DFT results

the activated complex for sulfur diffusion into the (110) face of niobium (between the most stable adsorbed and absorbed (≤ 2.15 Å deep) states of S, at 1.6 atoms/nm²) was studied in rev-vdW-DF2, where its lower of the two S vibrational frequencies perpendicular to the path (host atoms fixed) equals 204 1/cm and its S vib. freq. (fixed host, higher of 2 modes ⊥ to path) equals 403 1/cm.
Within rev-vdW-DF2, the S adatom on the mixed Al/Co-terminated CoAl(110) surface (S coverage 1.5 atoms/nm², lowest-energy site) is found to have a frequency ν of the softest of the three localized S modes with the host held fixed of 122 1/cm, a S vib. freq. (fixed host, 2nd highest of 3 modes) of 220 1/cm and a ν$_{max}$(S) (highest of 3 modes, fixed host) of 326 1/cm.
sulfur interstitial in the subsurface region of IrSi(011) (Si-terminated) (cell convention b < a < c, S, 1.3 nm⁻², most stable site located 2.15–4.3 Å under the surface) was studied in rev-vdW-DF2 (remark: a whole plane shifted sideways, so it may depend on the slab's size), where its frequency ν of the softest of the three localized S modes with the host held fixed equals 376 1/cm, its S vib. freq. (fixed host, 2nd highest of 3 modes) equals 422 1/cm and its ν$_{max}$(S) (highest of 3 modes, fixed host) equals 440 1/cm.